Computed values

compound; space group; case; functional; remark; result
orthorhombic RhSi (rhodium monosilicide); No. 62; tungsten-for-rhodium substitution (W_Rh); DFT-r2SCAN; not checked against measurements; dissolution energy of W with elemental bulk W and Rh as reference states 2.55 eV
hexagonal TaN (tantalum(III) nitride); No. 187; iridium interstitial defect (Ir_i); RPBE on r²SCAN geometries; "not checked against measurements; it pushes an atom of N off its site"; solution energy of Ir relative to bulk Ir 11.56 eV
GaSb; F-43m; O on Sb's site at the Ga core of the 90° Shockley partial, Burgers vector 1/6⟨112⟩, line along ⟨110⟩, glide plane (111), core structure: glide set, with the double-period reconstruction, one defect per 17.3 Å of line; DFT-r2SCAN; this method missed its lab check in Si; binding energy to the dislocation in charge state 0 (positive = attractive) 1.15 eV
an Al vacancy near the interface of Si3N4 on the polar faces of Al0.25Ga0.75N; -; 1.4 Å into the Al0.25Ga0.75N from interface 2, the N face, (000-1), of Al0.25Ga0.75N against Si3N4, at a site bonded to 4 N, Fermi level at the VBM of Al0.25Ga0.75N, against fcc Al; HISS; "one site in one model; includes a wider rearrangement of the stack; a hybrid's energy for a metal is a doubtful reference; not checked against measurements"; "ΔH_f (q = +3) 3.24 eV; ΔH_f (q = +2) 4.88 eV; ΔH_f (q = +1) 6.25 eV; ΔH_f (q = -1) 11.02 eV"
quartz (silicon(IV) oxide); No. 154; aluminum-hydrogen pair (Al_Si–H_i), overall spin moment 1 μB when the defect charge is +1, 0 μB when it is 0; DD-r²SCAN; "from an extrapolated curve; such barriers missed their lab check, and real ones can be far lower"; classical hole trapping barrier from configuration-coordinate potential energy curves, defect charge 0 before capture 0.03 eV
γ-indium(II) selenide; -; silver interstitial defect (Ag_i); r²SCAN+rVV10 with HSE06 band edges + a hydrogenic model with r²SCAN's band mass; "a lower state may be missing; less sure for a partly filled d or f shell"; "donor level (+/0) above E_v 1.14 eV; donor level (+/0) below E_c 0.02 eV"
tetragonal TiAlN2; No. 141; iodine diffusing interstitially, I replacing N by kick-out at equilibrium, rate-limiting saddle for three-dimensional diffusion, I first shell 4 N + 2 Al + 2 Ti, Al host atoms displaced off ideal sites; DFT-r2SCAN; -; "lower local-mode energy ħω_⊥ of iodine transverse to the path (frozen host) 27 meV; higher vibrational energy ħω of I perpendicular to the migration path (host atoms fixed) 37 meV"
zinc blende AlN doped with 4.17% Nd on the cation sites; -; fully relaxed, single Al46Nd2N48 SQS; r²SCAN+rVV10; -; "Q_Bader(Al), mean 2.49 e; Q_Bader(Nd), mean 1.82 e; Q_Bader(N), mean -2.46 e"
cubic RhAl (rhodium aluminide); No. 221; iodine interstitial defect (I_i), ground-state configuration, 2 Al and 4 Rh around I, matrix Al forced out of lattice positions, I supplied by HI with loss of H2; RPBE on rescaled r²SCAN geometries; "not checked against measurements; the small cell strains the interstitial, raising its energy"; "solution energy E_sol excluding zero-point energy 11.47 eV; solution energy E_sol with r²SCAN ZPE 11.51 eV"
Ag-doped polar orthorhombic Hf0.5Zr0.5O2 (Pca2₁) with Ag on 6.25% of cation sites and charge-compensating vacancies on 4.69% of O sites; -; fully relaxed, single Hf15Zr15Ag2O61 SQS; r²SCAN+rVV10; -; "crystal density 8.073 g/cm3; effective polar phonon frequency 277 cm^-1"
Ge(111) with a monolayer of H (one on each outermost Ge atom); -; etch step (*Ge)SiHF2 → *GeH + SiF2(g) (SiF2 leaving), cell area 1.25 nm²; r²SCAN+rVV10; this method missed its lab check on desorption; reaction energy to separated products 1.98 eV
dissociation of adsorbed SiH2F into adsorbed SiHF and H on Ni/Si-terminated NiSi(010) (b < a < c setting); -; -; rev-vdW-DF2; "this method missed its lab check; a bond is so stretched that an adsorbate may be little more than its pieces; the saddle has no imaginary mode on a rigid slab; the barrier may be too low, as DFT didn't follow the whole path"; E_a from the adsorbed reactant 0.17 eV